Computed values

Calculations on gaseous MnCp(C2Me2)(CO)⁺ (doublet, cation of: (2-butyne)(carbonyl)(cyclopentadienyl)manganese) with r2SCAN-D4//ωB97X-D3(BJ) (remark: a ground state's spin is unsure) yield an electronic energy of the sextet relative to the doublet of 0.98 eV and an electronic energy of the quartet relative to the doublet of 0.44 eV.